Calculated properties

compound, system, functional, remark, quadrupole coupling C_Q of ¹⁷O [MHz], field-gradient asymmetry η
amorphous InGaZnO_x (In/Ga/Zn molar ratio 2/3/1), "O atom (bonded to 1 In, 1 Ga and 1 Zn; 3.61 Å from the defect) at interstitial H (charge -1; as H on metal; nearest metals Ga at 1.6 Å, In at 1.9 Å, Ga at 2.9 Å, In at 3.3 Å and Ga at 3.4 Å)", r²SCAN, such values missed their lab check; a learned potential made the glass; usually not the lowest form at this charge; includes a lasting rearrangement of the glass, 5.98, 0.53